DFT results

crystal, case, functional, remark, average Born effective charge of K along the a axis [e], ⟨Z*_bb⟩ of K [e], average c-axis Born charge of potassium [e], average Born effective charge of Na along the a axis [e], ⟨Z*_bb⟩ of Na [e], average c-axis Born charge of sodium [e]
perovskite-type KTaO3 in which sodium replaces 1 of the potassium atoms in 8 formula units, "stress-free, space group Pm-3m, pseudocubic axes a ≤ b ≤ c", PBEsol on r2SCAN+rVV10 geometries, not checked against measurements, 1.15, 1.15, 1.15, 1.16, 1.16, 1.16